DFT results

Cu3Au-type VIr3(100) deposited on tetragonal HfSiS(001) by r²SCAN+rVV10 -> work of separation 2.66 J/m², shortest distance across 2.26 Å, contact potential 0.35 eV
CdSe0.25Te0.75/InAs0.1875Sb0.8125 on CdSe0.25Te0.75(110) by HSE06+SOC (remark: a layer has next to no gap) -> hole barrier from the first layer into the second -0.762 eV, computed first layer's gap 1.146 eV, computed second layer's gap -0.012 eV
4H-SiC(000-1) with a ZrMo2 overlayer by r²SCAN with HSE06 band edges (remark: this method failed its lab check) -> electron barrier 1.62 eV, hole barrier 1.52 eV
R-3m Bi(01-12) on R-3m ScAlCO(01-12) by r²SCAN+rVV10 with HSE06 band edges (remark: this method failed a lab check: a barrier's change between two metals on one substrate) -> electron barrier 0.54 eV, hole barrier 0.62 eV
Ge(111) with a PdCoO2 overlayer by r2SCAN -> interface energy -1.86 J/m²
tetragonal Zr3Te(100) deposited on cubic SrZrO3(100) by r²SCAN+rVV10 (remark: this method failed a lab check: work of separation) -> work of separation 2.22 J/m²
crystalline OsPt/a-HfO2 by r²SCAN with HSE06 band edges (remark: a learned potential made the glass; doubtful) -> hole barrier 2.839 eV
orthorhombic LaRh(010) on monoclinic As2S3(010) by r²SCAN+rVV10 with HSE06 band edges (remark: this method failed a lab check: a barrier's change between two metals on one substrate) -> electron barrier 1.40 eV, hole barrier 1.30 eV
Ag(111)/monolayer ZrSe2 contact by r²SCAN+rVV10 with HSE06 band edges (remark: this method failed a lab check: a barrier's change between two contacts, against spectra) -> electron barrier 0.212 eV, hole barrier 0.83 eV
AlN(0001) with a TiTe overlayer by r2SCAN -> interface energy 1.30 J/m²
TaN(10-10) (P-62m) on monoclinic LuNbO4(110) by r²SCAN+rVV10 with HSE06 band edges (remark: this method failed a lab check: a barrier's change between two metals on one substrate) -> electron barrier 1.53 eV, hole barrier 3.67 eV
film of tetragonal BaMoO4(001) on tetragonal Sr2ZnN2(001) by r²SCAN+rVV10 with HSE06 band edges -> valence offset (film less substrate) -4.27 eV, conduction offset (film less substrate) -0.36 eV